formula; case; theory; remark; reaction energy for chemisorption from the gas, with reaction at the surface (negative = exothermic) [eV]
CF₂ on bare alpha-Al₂O₃(11̄02); coverage 0.82 per nm², reacted: split into CF (on Al and O) and F (on Al), 1 C-F bond opened; r2SCAN+rVV10; "not checked against measurements; other products may be lower"; -3.77
pyridine adsorbed on GaN(0001), with H on three in four of the top Ga atoms; coverage 0.95 per nm², reacted: C5H7N (with H2 from the surface, on Ga); r2SCAN+rVV10; "not checked against measurements; the slab has an unscreened polarization field; other products may be lower"; -1.76
iPrOH adsorbed on bare β-Si3N4(0001); coverage 0.67 per nm², reacted: split into C3H7O (on Si) and H (on N), 1 O-H bond opened; HSE06-D3//r2SCAN+rVV10; "not checked against measurements; the surface is metastable, as it has a lower form; other products may be lower"; -4.04